Calculated properties

Calculations on Tl₄SnO₄ (thallium tin oxide) in I4₁/a with r2SCAN meta-GGA yield a ρ_calc of 7.33 g/cm³ and a cohesive energy (E_coh) of 3.50 eV/atom. Calculations on Zr₄Ni₃AuPb₄ intermetallic in P4̄3m with r2SCAN meta-GGA yield a magnetization M of 0.00 μ_B/atom.